| crystal | space group | case | method | remark | result |
|---|---|---|---|---|---|
| BaPd5Si2 | Immm | - | r²SCAN | - | energy of formation -0.7 eV per atom |
| Bi3Te2Se2 | C2/m | - | r2SCAN+rVV10 | - | bulk modulus 34 GPa |
| Ca2SnO4 | Pbca | (010) surface | r²SCAN | - | surface energy 1.2 J/m² |
| AcCu3(21-30) slab | P63/mmc | - | r²SCAN | - | work function 3.1 eV |
| GeO6Ti2 | P42/mnm | - | r²SCAN | - | volume 10 Å³ per atom |
| MgO6Y4 | Cmcm | - | r²SCAN | - | energy of formation -3.2 eV per atom |
| hexagonal BMg3N3 | - | lanthanum substituting for magnesium (LaMg) | a hydrogen-like model (on r2SCAN's band mass) | a hydrogen-like estimate | defect's deepest level by HSE06, from the nearer band edge 0.07 eV; La's donor level below the conduction-band bottom, by HSE06 0.07 eV |
| Ca3In2Cl8 | C2/m | - | r2SCAN+rVV10 | - | density 2.58 g/cm³; energy above competing phases 48 meV/atom; cohesive energy 3.92 eV/atom |
| Ir2O9Sr3 | R-3c | - | HSE06 | - | calculated least direct gap 2.33 eV; density 7.14 g/cm³; energy above competing phases 48 meV/atom |
| ErGa2Sm2(301) slab | P4/mbm | - | r²SCAN | - | work function 3.4 eV |
| AsCuTe | Pnma | - | r²SCAN | - | shear modulus 23 GPa; Young's modulus 61 GPa |
| beta1-NiZn(101) slab | - | - | r²SCAN | - | adsorption energy of OH by r2SCAN -0.32 eV; adsorption energy of Cl by r2SCAN -1.37 eV; adsorption energy of Cl less that of OH by r2SCAN -1.048 eV |